Calculated properties

ScGe, film with its surfaces parallel to the (001) planes, thickness ~10 Å, Zr replacing the outermost Sc atoms / DFT (r2SCAN) / average DOS within approximately ±0.2 eV of the Fermi level 0.426 states/eV per atom
Bi<sub>5</sub>Ba<sub>8</sub>Se (space group I-4) / DFT (r2SCAN) / average DOS within approximately ±0.4 eV of the Fermi level 0.675 states/eV per atom
Ga<sub>4</sub>IrFeY<sub>2</sub> (110) (space group Amm2), 8.9 Å thick layer / DFT (r2SCAN) (remark: not the ground state) / mean nearest-neighbour distance 2.597 angstrom / film thickness (nucleus to nucleus) 8.188 angstrom / shortest interatomic distance 2.438 angstrom
Ta2WV3C6 (space group C2/m), neutral Ta vacancy, 24-atom cell, from the pure elements / DFT-PBEsol / defect formation energy 4.52 eV
SnInZn (110) (space group F-43m), 18.6 Å thick layer / DFT (r2SCAN) / WF 4.18 eV
IrLaSbO<sub>6</sub> (11-20) (space group P312), 5.3 Å thick layer / HSEsol / magnetic moment 0.11 μB per atom
Rh3Sn (space group P63/mmc), (10-10) surface, 14.5 Å film / OFR2 / WF 4.60 eV
Mg<sub>2</sub>Sr<sub>2</sub>BaAs<sub>4</sub> (space group C2/m) / Hartree-Fock (remark: doubtful: it includes the strain energy of another functional's geometry) / E<sub>mix</sub> (ref. Ba<sub>3</sub>Mg<sub>2</sub>As<sub>4</sub> and Sr<sub>3</sub>Mg<sub>2</sub>As<sub>4</sub>, both C2/m) 44.34 meV atom⁻¹
Cd<sub>3</sub>MgTe<sub>2</sub>Se<sub>2</sub> (space group Cmm2) / SCAN / atomic volume 31.0 Å³/atom
InCuSrSe<sub>3</sub> (010) (space group P2<sub>1</sub>/m), 6.1 Å thick layer / hybrid DFT (HSE06) / EA 3.19 eV
RhPd5 (space group Cmmm) / PET-OMAD-S (machine-learned potential) / ΔH<sub>f</sub> 0.06 eV atom⁻¹
AuBaSbSe<sub>3</sub> (space group P2<sub>1</sub>/m) / PET-MAD-S 1.6 (machine-learned potential) / lowest ω<sub>opt</sub>(Γ) (< 0 if imaginary) 24.95 1/cm
Zn<sub>3</sub>Cd<sub>2</sub>S<sub>2</sub>Te<sub>3</sub> (space group Cm), indium atom occupying a cadmium lattice site (In<sub>Cd</sub>) (next to 4 Te), 1 in every 6 substituted / r²SCAN+D3(BJ)-ATM (remark: doubtful: the moment doesn't fit the electron count, so bands are partly filled on this k-mesh) / theoretical largest gap near E<sub>F</sub> 0.484 eV / theoretical gap between the highest occupied and lowest unoccupied levels 0.000 eV
Mg4Ga2N (space group I41/amd), (110) surface, 7.5 Å film / DFT-PBEsol / WF 3.69 eV
Sn<sub>4</sub>GeSi<sub>3</sub> (space group Amm2), neutral germanium antisite on the silicon site (Ge<sub>Si</sub>) (next to 2 Si and 2 Sn), 32-site supercell / HISS / theoretical largest gap near E<sub>F</sub> 0.762 eV / theoretical gap between the highest occupied and lowest unoccupied levels 0.762 eV
IrCo4Al5 (space group Cmmm), (100) surface, 8.1 Å film / r²SCAN+rVV10 / WF 5.02 eV
Cu<sub>7</sub>Ag<sub>2</sub> (100) (space group C2/m), 15.6 Å thick layer / hybrid DFT (HSE06) (remark: doubtful: it includes the strain energy of another functional's geometry) / surface formation energy 1.17 J/m^2
BaHAt (100) (space group P4/nmm), 14.2 Å thick layer / hybrid DFT (HSE06) / theoretical energy band gap 3.57 eV
V<sub>5</sub>P<sub>3</sub> (space group P6<sub>3</sub>/mcm), neutral vanadium vacancy (Vac<sub>V</sub>) (8-fold site), 32-atom supercell, P-rich conditions / hybrid DFT (HSE06) (remark: doubtful: it includes the strain energy of another functional's geometry) / defect formation energy 0.05 eV
ZnCd<sub>5</sub>O<sub>6</sub> (010) (space group C2/m), 9.8 Å thick layer / DFT (r2SCAN) / WF 4.78 eV
NiCo<sub>3</sub>Mn<sub>4</sub> (space group Fmm2) / MEAM (force field) / atomic volume 11.5 Å³/atom
SrCd2SbBi (space group Cm) / DFT (r2SCAN) / average DOS within approximately ±0.4 eV of the Fermi level 0.047 states/eV per atom
CrSnO2 (space group R-3m), neutral Sn vacancy, 28-atom cell / PBEsol+DMFT / maximum PM-phase persistent d-shell moment 2.945 μ_B / max. d-shell μ<sub>inst</sub> 3.084 μ_B
Y<sub>8</sub>NSe<sub>3</sub>S<sub>3</sub> (space group R-3m), neutral yttrium self-interstitial (Y<sub>i</sub>), 30 atoms per supercell, pure elements as reference / DFT (r2SCAN) / defect formation energy 3.12 eV
PtY<sub>2</sub> (space group Pnma), gold atom occupying a platinum lattice site (Au<sub>Pt</sub>), 1 in every 8 substituted / AM05 / average DOS within approximately ±0.4 eV of the Fermi level 0.949 states/eV per atom
half-Heusler RuHfSb (110), 4.4 Å thick layer / HISS (remark: doubtful: it includes the strain energy of another functional's geometry) / surface formation energy 1.60 J/m^2
Ru3Ir2NiAl2, (110) film, about 8 Å thick (on the ordered crystal's own axes), with Ti for the outermost Al / DFT-PBEsol / WF 4.87 eV
CuZr<sub>4</sub>P (space group P4/mcc), neutral phosphorus antisite on the copper site (P<sub>Cu</sub>), 24 atoms per supercell, pure elements as reference / hybrid DFT (HSE06) (remark: doubtful: it includes the strain energy of another functional's geometry) / defect formation energy -3.79 eV
Al<sub>2</sub>GaSc<sub>2</sub>N<sub>5</sub> (space group R3m), mercury atom occupying an aluminum lattice site (Hg<sub>Al</sub>) (site 2 of 2), 1 in every 8 substituted / r²SCAN+rVV10 / substitution energy E<sub>sub</sub> 7.97 eV
Al<sub>5</sub>Ir<sub>2</sub>NiCo<sub>2</sub> (space group Cm) / DFT (r2SCAN) / atomic volume 12.5 Å³/atom
In<sub>2</sub>Sc<sub>6</sub>N (space group Fm-3m) / hybrid DFT (HSE06) / average DOS within approximately ±0.2 eV of the Fermi level 0.826 states/eV per atom
HfNbCSn (space group P-3m1), neutral C vacancy (next to 6 Hf), 32-atom cell / DFT (r2SCAN) / average outward breathing displacement of the defect's nearest neighbours 0.046 angstrom / maximum displacement of a host atom from its unrelaxed position 0.048 angstrom